Simulation summary

When ZnIr₃La₂Ge₄ (space group P-4m2) is calculated with r2SCAN meta-GGA, the absorption cross section per unit volume of a small sphere in water from 400 to 700 nm is 21 μm²/μm³ and the absorption cross section per unit volume of a small sphere in water from 700 to 1350 nm is 6.1 μm²/μm³. When Sr4CaTa3O12 (space group Im-3m) is calculated with r2SCAN meta-GGA, the B0 is 162 GPa. When Ba5Ga2As6 (space group Pbam) is calculated with HSE06 hybrid DFT, the computed minimum direct band gap is 0.35 eV, the computed electronic band gap Eg with SOC included is 0.32 eV and the computed smallest same-k valence-to-conduction gap with SOC is 0.33 eV. We ran r2SCAN meta-GGA on MoErO₄Br (space group P-1) and found that its electron DOS effective mass is 1.9 m0, its effective density of states in the conduction band at room temperature is 6.4e+19 cm⁻³, its energy separation to the next conduction band is 0.12 eV, its hole effective mass mp* is 1.2 m0, its hole density-of-states effective mass is 5.8 m0 and its effective valence band density of states (300 K) is 3.5e+20 cm⁻³.